Computed values

Nb3WC4 (Pm-3m) by LDA (remark: doubtful) → density of states within about 0.2 eV of the Fermi level 0.385 states/eV per atom
Cr$_2$PbGeI$_2$, two-dimensional (2D) nanosheet, +0.5% biaxial strain in its plane by PBEsol (remark: doubtful) → density of states within about 0.2 eV of the Fermi level 0.417 states/eV per atom, spin polarisation near the Fermi level 66.43 %
NiAs-type PtPb by RPBE → density of states within about 0.2 eV of the Fermi level 0.534 states/eV per atom
tetragonal NbNi$_2$In (P4/mmm) by PBEsol → density of states within about 0.2 eV of the Fermi level 0.738 states/eV per atom, mean Fermi velocity 3.066 10⁵ m/s
PbSiGe6 (Amm2), +1.6% uniaxial strain along [010] by SCAN (remark: doubtful: the k-mesh, or the interpolation on it, may be too coarse) → density of states within about 0.2 eV of the Fermi level 0.082 states/eV per atom
La3InC (Pm-3m) by PBE → density of states within about 0.2 eV of the Fermi level 0.730 states/eV per atom, shear modulus (Hill average) 37.43 GPa, Young's modulus (Hill average) 91.86 GPa, elastic constant C11 107.6 GPa, elastic constant C12 30.32 GPa, elastic constant C44 36.63 GPa
monoclinic MgSb$_2$ (P2$_1$/m) by PBE+D3 → density of states within about 0.2 eV of the Fermi level 0.329 states/eV per atom
trigonal Cs$_2$BaZrS$_4$ (P$\bar{3}$m1) by PBE → density of states within about 0.2 eV of the Fermi level 1.009 states/eV per atom